Simulation summary

Compound	Symmetry	Case	Method	Largest moment of an atom by PBEsol+U+V [μB]
CrBaCl<sub>4</sub>	I4/mcm	element: Cr	PBEsol+U+V (U and V by linear response)	3.46
CoF<sub>3</sub>	Cmmm	element: Co	PBEsol+U+V (U and V by linear response)	3.06
Rb2FeO3	Cmcm	element: Fe	PBEsol+U+V (U and V by linear response)	3.10
MnCo<sub>3</sub>O<sub>4</sub>	Pmn2<sub>1</sub>	element: Co	PBEsol+U+V (U and V by linear response)	4.01